Computed values

When Mn substituting for Ni in CuNiIrS4 (Imma) (1 in 4) is calculated with HSE06 (remark: doubtful: it includes the strain energy of another functional's geometry), the substitution energy is -0.82 eV.
When Ba2Ag3GaAl4 (P-4m2) is calculated with BEEF-vdW, the density of states within about 0.4 eV of the Fermi level is 0.588 states/eV per atom.